Calculated properties

- MgHg₅Te₆ in P3m1, trigonal: DFT-HSE06 (remark: doubtful: it includes the strain energy of another functional's geometry) ΔHf -0.40 eV/atom
- PbZn₂SSe₂ in P3m1, trigonal: mBEEF (remark: doubtful: it includes the strain energy of another functional's geometry) ΔHf -0.39 eV/atom
- Mo4AuGeC2 in P-6m2: MACE-MPA-0 (machine-learned potential) ΔHf -0.06 eV/atom
- K₂SrZn₂S₄ in C2/m, monoclinic: PET-MAD-S 1.6 (machine-learned potential) ΔHf -1.49 eV/atom
- Al3NbO7 in Pnma: mBEEF (remark: doubtful: it includes the strain energy of another functional's geometry) ΔHf -2.97 eV/atom
- Co₂NiIn₃ in I4/mmm, tetragonal, I4/mmm order with 56% unlike pairs: MS1 (remark: doubtful: it includes the strain energy of another functional's geometry) ΔHf -0.02 eV/atom
- Sr₄OSe₃ in P4/mmm, tetragonal: DFT-HSE06 ΔHf -2.22 eV/atom
- RbK₅P₂ in P3m1, trigonal: r²SCAN-L ΔHf -0.30 eV/atom
- SnNb2O6 in C2/c: r²SCAN+rVV10 ΔHf -2.69 eV/atom
- Sc₃Pd₂Hg in P4/mmm, tetragonal: BEEF-vdW ΔHf -0.66 eV/atom
- In₂GaAlAs₄ in R3m, rhombohedral: PET-OMAD-S+D3(BJ) (machine-learned potential) ΔHf -0.19 eV/atom
- NbRu5Al4 in P4/mmm: DFT (LDA) ΔHf -0.58 eV/atom